Within PBEsol, I randomly substituted for Rh in cubic Rh (Fm-3m, #225) (2.9 per 100 lattice sites) is found to have a typical I–I nearest-neighbor distance of 4.19 Å, a typical nearest-neighbor distance from I to Rh of 2.67 Å and a typical Rh–Rh nearest-neighbor distance of 2.65 Å.